Simulation summary

Formula, Space group, System, experimental value, Method, Remark, Result
C2H2AgClN2S2, P212121, "(001) surface, ending in S over Ag", -, r²SCAN+rVV10, -, outward shift δz of outer S atoms with respect to mid-slab 0.11 Å
monoclinic Ga₂O₃, -, beryllium-iron pair (Be_Ga–Fe_Ga), -, HSE, -, (+/0) donor level above the valence band 0.84 eV; (+/0) donor level below the conduction band 3.34 eV; (0/-) acceptor level above the valence band 1.31 eV; (0/-) acceptor level below the conduction band 2.88 eV; (-/2-) double acceptor level above the valence band 4.15 eV; (-/2-) double acceptor level below the conduction band 0.03 eV
gamma-BiB₃O₆, "P2₁/c, #14", lead substituting for bismuth, -, HSE, -, (+/0) donor level above the valence band 0.43 eV; (+/0) donor level below the conduction band 4.51 eV; (0/-) acceptor level above the valence band 0.92 eV; (0/-) acceptor level below the conduction band 4.02 eV
Co8Pt3, C2/m, "(113) surface, ending in Co8Pt3 over Co8Pt3", -, r²SCAN, -, surface energy γ 1.93 J m-2
rhombohedral CaSrNF, "R3m, #160", missing calcium atom, -, r²SCAN with HSE06 band edges, -, "zero-phonon line (ZPL) for electron capture at q = -1 1.55 eV; dFC (electron capture, initial charge state -1) 0.63 eV; mean phonon energy Eph for capture of an electron by the -1 charge state 39 meV; lower bound on the Huang–Rhys factor S for electron capture in charge state -1 16.0; classical energy barrier to non-radiative electron capture by the defect in charge state -1 0.33 eV; free-to-bound emission peak (radiative electron capture, initial q = -1) 0.92 eV"
Cu3SbSe3, Pnma, -, "formation enthalpy = -164 kJ/mol (298 K, EMF)", r²SCAN, -, ΔEf -0.18 eV/atom
monoclinic Bi₂Ca₆AsP, "P2₁/c, #14", oxygen substituting for bismuth, -, r²SCAN+rVV10 with HSE06 band edges, -, "zero-phonon energy for hole capture at a centre of charge 0 1.04 eV; relaxation energy E_rel (hole capture, initial charge 0) 0.54 eV; mean phonon energy Eph for capture of a hole by the 0 charge state 23 meV; lower-bound Huang-Rhys factor for capture of a hole by the defect with charge 0 23.8; classical hole capture barrier from the configuration coordinate diagram (initial charge 0) 0.12 eV; emission maximum assuming radiative hole capture by a center of charge 0 0.50 eV"
h-BN, -, carbon-carbon pair (C_N–C_N), -, r²SCAN, -, complex binding energy (energy released on pairing) for C_N× + C_N• -> (C_N–C_N)• 0.07 eV; complex binding energy (energy released on pairing) for C_N× + C_N× -> (C_N–C_N)× -0.16 eV; complex binding energy (energy released on pairing) for C_N′ + C_N× -> (C_N–C_N)′ 0.18 eV; complex binding energy (energy released on pairing) for C_N′ + C_N′ -> (C_N–C_N)′′ -1.21 eV
orthorhombic BeGeN₂, "Pna2₁, #33", -, -, r²SCAN, -, average volume per atom 9.2 Å3/atom
Y3Au3Bi4, I-43d, "interstitial H, in the growth that favours it most", -, r²SCAN+rVV10 with HSE06 band edges, -, ΔHf (EF = E_VBM + Eg/2) 1.50 eV
rhombohedral HgNa₄P₂, "R-3m, #166", "lithium substituting for mercury, in the growth limit that most favours this defect", -, r²SCAN+rVV10 with HSE06 band edges, further charges may be stable, defect formation energy at the valence band maximum (q = 0) 1.03 eV; defect formation energy at the valence band maximum (q = -1) 1.70 eV
delafossite CuAlO2, R-3m, interstitial O, -, r²SCAN with HSE06 band edges, -, no. of unpaired electrons for defect charge +1 1; no. of unpaired electrons for defect charge 0 2; no. of unpaired electrons for defect charge -1 1; no. of unpaired electrons for defect charge -2 0.00